First-principles data

Task: estimate the DFT (r2SCAN) result for CoNi2Ag in #166.
Answer: atomic volume 12.4 A^3/atom

Task: estimate the DFT (r2SCAN) result for Hg5S4Se in #139.
Answer: atomic volume 21.6 A^3/atom

Task: estimate the HISS result for Ta2Ge in #139.
Answer: electronic DOS in a window of about ±0.2 eV centered on the Fermi energy 0.280 states/eV per atom and average Fermi velocity 8.172 10⁵ m/s

Q: What does hybrid DFT (HSE06) give for Ca6ZrSe8 in Fm-3m (at 4 GPa)?
A: The computed band gap is 2.37 eV.

Q: What does vdW-DF3-opt1 give for YAlO3 in Imma (remark: without LO-TO splitting)?
A: The ω_max(Γ) is 763 1/cm.

Q: What does DFT (PBEsol) give for Y3NiGa3Si2 in P-62m?
A: The C33 is 184.6 GPa, the C44 is 90.97 GPa, the ν (Hill average) is 0.250, the polycrystalline longitudinal sound velocity is 5.352 km s⁻¹, the isotropic aggregate VS is 3.090 km s⁻¹ and the Debye characteristic temperature from elastic data is 388.5 K.

Q: What does DFT (PBEsol) give for CaBe2As2 in #164?
A: The atomic volume is 17.3 A^3/atom.

Task: estimate the DFT (PBEsol) result for In2Ga2Sb3As in P3m1 (+1.5% biaxial strain in the (0001) plane) (remark: without LO-TO splitting).
Answer: ω_max(Γ) 209 1/cm